Computed values

Formula	Space group	Functional	Volume per atom [Å³ per atom]
Nb3TaIn4O16	C2	MACE-MPA-0 (machine-learned potential)	13